When polar orthorhombic ZrO2 with Ti substituting for 6.25% of the cations (biaxially strained (-2%) (111) film, single Zr30Ti2O64 SQS, coherent polarization reversal through the tetragonal structure) is calculated with DFT-r2SCAN (remark: not checked against measurements), the ferroelectric switching barrier is 24.9 meV per formula unit, the energy of the polarization-reversed state with respect to the starting state, for a fixed dopant arrangement is -2.6 meV per formula unit and the ferroelectric polarization Ps along c, half of the total reversal 2P_s is 55.0 μC/cm2.
When wz-Al0.75Sc0.25N with a cation-site Y concentration of 8.33% (Al32Sc12Y4N48 SQS (one configuration), (0001) film strained biaxially by +2%, homogeneous +P to -P or reverse switching through the layered hexagonal structure) is calculated with DFT-PBEsol (remark: not checked against measurements), the ferroelectric switching barrier is 120.4 meV per formula unit and the energy of the polarization-reversed state with respect to the starting state, for a fixed dopant arrangement is 12.0 meV per formula unit.
We ran DFT-PBEsol on wz-AlN with a cation-site B concentration of 16.7% (Al40B8N48 SQS (one configuration), (0001) film strained biaxially by +3%, homogeneous +P to -P or reverse switching through the layered hexagonal structure) (remark: not checked against measurements) and found that its ferroelectric switching barrier is 240.5 meV per formula unit and its energy of the polarization-reversed state with respect to the starting state, for a fixed dopant arrangement is 1.1 meV per formula unit.
We ran DFT-r2SCAN on Pca2₁ ZrO2 with 6.25% Al on cation sites, compensated by vacancies on 1.56% of O sites (uniform cation-plane-crossing switching path through Pbcm (oxygen crosses), (111) film, ε_biax = +1%, one quasirandom Zr30Al2O63 cell) (remark: not checked against measurements) and found that its ferroelectric switching barrier is 154.3 meV per formula unit, its energy of the polarization-reversed state with respect to the starting state, for a fixed dopant arrangement is 16.9 meV per formula unit and its ferroelectric polarization Ps along c, half of the total reversal 2P_s is 76.8 μC/cm2.